lithium bismuth copper oxide (LiBiCu₂O₄) (P4/nmm) by r2SCAN shifted to the HSE06 gap => direct-transition absorption onset at α = 1 × 10⁴ cm⁻¹ 3.06 eV, theoretical offset of the absorption onset above the band gap 0.17 eV, direct-transition absorption onset at α = 10 × 10⁴ cm⁻¹ 3.11 eV, 589 nm absorption coefficient due to k-conserving transitions 0.00 per μm, ideal solar cell efficiency for a 0.5 μm thick absorber with direct absorption only 3.6 %
intermetallic YPd₂Al (R3̄m) by DFT-r2SCAN => ρλ figure of merit along the worst transport axis 17.6 ×10⁻¹⁶ Ω m²
CrGe (chromium monogermanide) (Amm2) by DFT-r2SCAN => elastic stiffness constant C44 56.6 GPa, elastic stiffness constant C55 73.9 GPa, elastic stiffness constant C66 72.7 GPa
hafnium titanium indium carbide (Hf₂TiInC) (P4/mmm) by DFT-r2SCAN => main component V_zz of the EFG tensor at C -0.50 ×10²¹ V/m², C quadrupolar asymmetry parameter η_Q 0.00